DFT results

Formula	Space group	Theory	Remark	Aggregate compressional wave velocity V_P [km s⁻¹]	Isotropic aggregate V_S [km s⁻¹]	θ_D from the mean sound velocity [K]
cubic TiFe4In	F-43m	PBEsol	doubtful	5.934	3.234	459.4
cubic MgZrPdHg	F-43m	PET-OMat-S (machine-learned potential)	-	3.916	1.798	225.1
monoclinic SbInO3	Cm	PBEsol	doubtful: it relaxed to a cell whose proportions differ from the given one's by over 8%	4.326	2.025	271.1
Cr6SnP	Pm-3	SevenNet-l3i5 (machine-learned potential)	-	6.997	3.277	474.6
cubic ScGaBr6	Fm-3m	SevenNet-l3i5 (machine-learned potential)	-	3.680	1.913	190.7
pyrite-type nickel diphosphide	-	PET-MAD-S 1.6 (machine-learned potential)	-	7.335	4.157	578.2
cubic Y4P3Bi	Pm-3m	MACE-MPA-0 (machine-learned potential)	-	5.149	3.087	347.3
cubic CoFeAs	F-43m	PBEsol	doubtful: the cell is unstable against strain in DFT	5.766	2.761	395.4
SnGe	F-43m	LDA	-	4.257	2.532	277.4
cubic V4CuTe8	F-43m	PET-OMat-S (machine-learned potential)	-	3.513	2.046	230.2
A15 V3Pt	Pm-3n	PET-OMat-S (machine-learned potential)	-	5.550	2.856	395.8
cubic Ti6RhPd	Pm-3	r2SCAN	-	5.099	1.406	190.1
ScNbZn4	F-43m	PET-OMat-S (machine-learned potential)	-	5.109	2.955	386.4
orthorhombic Ir3Ni3Cd2	Pmmm	PBEsol	-	4.609	2.166	302.4
MnCu5	Cmmm	PBEsol	-	5.173	2.611	384.1
W4PdGaS8	F-43m	PBEsol	-	4.611	1.656	214.3